{"formula": "rhombohedral Ti2ZrMoC4", "sg": "#160", "case": "neutral C vacancy (next to 3 Mo and 3 Zr), pure-element reservoirs, 32-atom supercell", "xc": "BLYP", "remark": "doubtful: it includes the strain energy of another functional's geometry", "defect formation energy [eV]": -0.03}
{"formula": "ZnSiO3", "sg": "R3m", "case": "(11-20) surface, 7.8 Å film", "xc": "PBEsol", "surface energy [J/m²]": 0.04}
{"formula": "orthorhombic In2Ga4AlSb7", "sg": "#44", "case": "neutral antisite Sb on the In sublattice, pure-element reservoirs, 28-atom supercell", "xc": "HSE06", "remark": "doubtful: it includes the strain energy of another functional's geometry", "defect formation energy [eV]": 1.84}
{"formula": "tetragonal La5Ag4Cu(101)", "sg": "#123", "case": "14.5 Å thick", "xc": "r2SCAN+rVV10", "work function [eV]": 3.25}
{"formula": "MnCo5Ni4", "sg": "Pmmm", "xc": "HSE06", "calculated band gap [eV]": 0.00}
{"formula": "tetragonal LaScZnIn", "sg": "#131", "xc": "HSE06", "calculated band gap [eV]": 0.00}
{"formula": "Sc4CoCu3", "sg": "P4/mmm", "xc": "HSE06", "net moment [μB per atom]": 0.09}
{"formula": "tetragonal AgIn5(110)", "sg": "#123", "case": "9.2 Å thick", "xc": "r2SCAN", "calculated band gap [eV]": 0.00}
{"formula": "monoclinic ZrPt2Se5Te", "sg": "#8", "case": "two-dimensional crystal, 3L", "xc": "HSE06+D3", "calculated band gap [eV]": 0.86}
{"formula": "monoclinic Sr3Pd8Au", "sg": "#12", "case": "neutral antisite Pd on the Sr sublattice (16-fold site), supercell of 36 atoms", "xc": "HSE06", "density of states within about 0.4 eV of the Fermi level [states/eV per atom]": 0.512}
{"formula": "rhombohedral SnSb3", "sg": "#166", "xc": "HSE06", "density of states within about 0.2 eV of the Fermi level [states/eV per atom]": 0.255}
{"formula": "orthorhombic CdHg2Se2Te(110)", "sg": "#36", "case": "19.8 Å thick", "xc": "PBEsol", "ionization potential [eV]": 5.18}
{"formula": "SrMg2InGe", "sg": "I4mm", "case": "(100) surface, 9.1 Å film", "xc": "PBEsol", "work function [eV]": 3.45}
{"formula": "CoPt", "case": "slab cut parallel to the (001) plane, ~7 Å thick, outermost Pt replaced by Ni", "xc": "optPBE-vdW", "density of states within about 0.2 eV of the Fermi level [states/eV per atom]": 1.602, "spin polarisation near the Fermi level [%]": -77.29, "largest spin moment on one atom [μB]": 1.723}
{"formula": "orthorhombic LuNiIn2", "sg": "#63", "xc": "HSE06", "volume [Å³ per atom]": 20.1}
{"formula": "ScPt2In", "sg": "P4/mmm", "case": "(110) surface, 17.0 Å film", "xc": "PBEsol", "surface energy [J/m²]": 0.99}